| Crystal | Symmetry | System | Functional | Remark | Result |
|---|---|---|---|---|---|
| SnHfPb₂O₆ | Pmm2 | +1% biaxial strain in the (010) plane | PET-OMat-S (machine-learned potential) | - | energy relative to the unstrained cell 2.085 meV/atom; mean in-plane stress, positive in tension 2.236 GPa |
| PbSc₂CdO₆ | P6̄m2 | - | DFT-PBE | - | density 5.963 g/cm³; mean distance to the nearest neighbour 2.121 Å; lattice constant a 3.617 Å; lattice constant c 12.42 Å; mean distance from the Cd site to its 5 nearest neighbours 2.208 Å |
| Bi4Se3 | R-3m | - | DFT-PBE | doubtful: it includes the strain energy of another functional's geometry | formation energy -0.25 eV/atom |
| GeSSe | Cc | -3% uniaxial strain along [001] | GW (G0W0@PBE) | - | calculated band gap 3.11 eV |